Formula, Symmetry, System, Functional, Remark, Transition level above valence band (+1/0) [eV], Transition level below conduction band (+1/0) [eV], Transition level above valence band (-1/-2) [eV], Transition level below conduction band (-1/-2) [eV]
MgInAlTe4, I-4, Mg vacancy, r²SCAN+rVV10 with HSE06 band edges, further charges may be stable, 0.38, 1.80, 1.09, 1.09